First-principles data

Crystal & Case & Method & Remark & Result \\
\hline
aqueous half-reaction [RuF4(H2O)2]⁻ + e⁻ ⇌ [RuF4(H2O)2]²⁻ & - & ωB97M-V/C-PCM//B3LYP-D4 with no outer waters and a literature proton hydration energy & the same calculation in ωB97M-V/SMD missed its lab check & E⁰ vs. standard hydrogen electrode -1.19 V \\
a-SiO$_{2}$ (4.1 OH/nm²) & reaction O-H* + HfCp(NMe2)3 → O-Hf(C5H5)(NMe2)2* + HNMe2 (HfCp(NMe2)3 = (cyclopentadienyl)tris(dimethylamido)hafnium), 1.45 nm² cell & r²SCAN+rVV10 & one patch of a glass that a learned potential made; the slab has a lower form & q$_{Bader}$ of the reacting O atom at the transition state -1.57 e; q$_{Bader}$ of the reacting H atom at the transition state 0.43 e; q$_{Bader}$ of the reacting Hf atom at the transition state 2.35 e; q$_{Bader}$ of the reacting N atom at the transition state -1.17 e \\
(0001) graphite surface & one impact of a neutral 56 eV Ar atom, incident along the normal, on a line that passes 0.70 Å from C at the top and 0.72 Å from C at the top, slab at 0 K, depths below the host's highest atom, negative above it & r²SCAN molecular dynamics & the total energy wasn't well conserved; one trajectory, not a mean & slab KE at t = 0.8 fs 0.00 eV; slab KE at t = 4.7 fs 0.00 eV; slab KE at t = 8.7 fs 0.05 eV; slab KE at t = 13 fs 1.21 eV; slab KE at t = 17 fs 7.95 eV; slab KE at t = 18.2 fs 11.63 eV \\
the gas-phase dissociation ReOF2⁻ → ReOF + F⁻ & - & ωB97M-V//ωB97X-D3(BJ) & not checked against measurements; a ground state's spin is unsure & dissociation energy D_0 3.78 eV \\